First-principles data

Within SCAN, C₃GeSi₄ (Pm) is found to have a density of states within about 0.4 eV of the Fermi energy of 0.083 states/eV per atom.
Au_{Cu} (next to 2 Cu and 10 Pd) in Pd₅Cu₃ intermetallic (Cmmm) (sublattice concentration 1/12) was studied in DFT-r2SCAN, where its density of states within about 0.4 eV of the Fermi energy equals 0.867 states/eV per atom.
Sb₂Sc₃Te (P6₃/mmc) was studied in DFT-HSE06, where its density of states within about 0.4 eV of the Fermi energy equals 0.326 states/eV per atom.
Within HISS, V_{Mo}⁰ (15-fold site) in Mo₄Cr₃ intermetallic (P6/mmm) (28-atom supercell) is found to have a density of states within about 0.4 eV of the Fermi energy of 0.521 states/eV per atom.
Within OFR2, Sn_{Pd}⁰ in Pd₂CuSn intermetallic (P4/mmm) (32-atom supercell) is found to have a density of states within about 0.4 eV of the Fermi energy of 0.439 states/eV per atom.
Within DFT-r2SCAN, Lu_{Sc} in barium scandium zirconium oxide (Ba₃Sc₂ZrO₉) (P3̄m1) (sublattice concentration 1/4) is found to have a density of states within about 0.4 eV of the Fermi energy of 0.839 states/eV per atom.
Within DFT-HSE06, V_{Si}⁰ (10-fold site) in molybdenum ruthenium nickel silicide (Mo₂RuNiSi₂) (R3m) (24-atom supercell) is found to have a density of states within about 0.4 eV of the Fermi energy of 0.398 states/eV per atom, a DOS spin polarization near E_F of 56.59 %, a net spin magnetisation per cell of 3.946 Bohr magnetons and a largest on-site spin moment of 0.915 Bohr magnetons.
V2GaC (P63/mmc) was studied in v2-sregTM, where its density of states within about 0.4 eV of the Fermi energy equals 0.570 states/eV per atom.
Within HSEsol, PtPd₅Cu₆ intermetallic (Cmmm) is found to have a density of states within about 0.4 eV of the Fermi energy of 0.543 states/eV per atom.
Within r2SCAN+SOC, V_{La}⁰ (next to 8 La and 4 Sn) in lanthanum tin germanide (La₆SnGe) (P4/mmm) (32-atom supercell) is found to have a density of states within about 0.4 eV of the Fermi energy of 1.129 states/eV per atom.
GeNi₃Se₄ (I4̄2m) was studied in HSE12s (remark: doubtful: the cells may be in different spin or electronic states, so their differences needn't come from the stated change), where its density of states within about 0.4 eV of the Fermi energy equals 0.575 states/eV per atom.
Fe₄Ge₃Si (R3) was studied in DFT-r2SCAN, where its density of states within about 0.4 eV of the Fermi energy equals 0.704 states/eV per atom, its DOS spin polarization near E_F equals -46.76 %, its largest on-site spin moment equals 1.829 Bohr magnetons and its formation energy referenced to the P213 phases of FeSi and FeGe equals 31.30 meV atom⁻¹.
Bi substituting for Ge (next to 5 Ge, 2 Nb and 3 Ta) in TaNb2Ge6 (C222) (16.7% Bi) was studied in OFR2, where its density of states within about 0.4 eV of the Fermi energy equals 0.389 states/eV per atom.
Within DFT-r2SCAN, Ru_{Fe} (next to 4 Cr and 4 Fe) in VCrFe₂ intermetallic (F4̄3m) (25% Ru-doped) (remark: doubtful) is found to have a density of states within about 0.4 eV of the Fermi energy of 0.766 states/eV per atom, a DOS spin polarization near E_F of 20.89 %, a net spin magnetisation per cell of 7.304 Bohr magnetons and a largest on-site spin moment of 2.680 Bohr magnetons.
Ga_{Ni} in hcp nickel (P6₃/mmc) (sublattice concentration 1/36) was studied in DFT-r2SCAN, where its density of states within about 0.4 eV of the Fermi energy equals 1.375 states/eV per atom, its DOS spin polarization near E_F equals -75.59 %, its net spin magnetisation per cell equals 22.55 Bohr magnetons and its largest on-site spin moment equals 0.742 Bohr magnetons.
Within DFT-HSE06, Nb_{Ge}⁰ in AlC₂GeNb₄ (P6̄m2) (32-atom supercell) is found to have a density of states within about 0.4 eV of the Fermi energy of 0.312 states/eV per atom.
Within DFT-r2SCAN, F_{N} (site 1 of 3) in C₂CrN₃Ti₄ (R3m) (sublattice concentration 1/12) is found to have a density of states within about 0.4 eV of the Fermi energy of 0.304 states/eV per atom, a DOS spin polarization near E_F of -11.65 % and a largest on-site spin moment of 2.436 Bohr magnetons.
Ce3YRh4P4 (C2) was studied in HISS, where its density of states within about 0.4 eV of the Fermi energy equals 0.478 states/eV per atom.
Sn_{In} in D019 InNi₃ (sublattice concentration 1/6) was studied in DFT-HSE06, where its density of states within about 0.4 eV of the Fermi energy equals 0.323 states/eV per atom, its DOS spin polarization near E_F equals -25.41 %, its net spin magnetisation per cell equals 11.35 Bohr magnetons and its largest on-site spin moment equals 0.728 Bohr magnetons.
Within MS1, scandium indium nitride (Sc₄InN₃) (P6₃/mmc) is found to have a density of states within about 0.4 eV of the Fermi energy of 0.240 states/eV per atom.
A neutral Sc vacancy (14-fold site) in Sc3PdAg2 (P4/mmm) (24-atom cell) was studied in BEEF-vdW, where its density of states within about 0.4 eV of the Fermi energy equals 0.979 states/eV per atom.
A neutral Se interstitial in Sc4CSe3 (Cmmm) (32-atom cell) was studied in rev-vdW-DF2, where its density of states within about 0.4 eV of the Fermi energy equals 0.354 states/eV per atom.
V_{Ru}⁰ (site 3 of 3) in chromium ruthenium silicide (CrRu₅Si₄) (P4/mmm) (40-atom supercell) was studied in r2SCAN+rVV10 (remark: not the ground state), where its density of states within about 0.4 eV of the Fermi energy equals 0.391 states/eV per atom, its DOS spin polarization near E_F equals 46.13 %, its net spin magnetisation per cell equals 10.51 Bohr magnetons and its largest on-site spin moment equals 2.741 Bohr magnetons.
Within DFT (LDA), Ni_{Cu} in Sc₄ZrCu intermetallic (P4/mmm) (sublattice concentration 1/4) is found to have a density of states within about 0.4 eV of the Fermi energy of 1.381 states/eV per atom.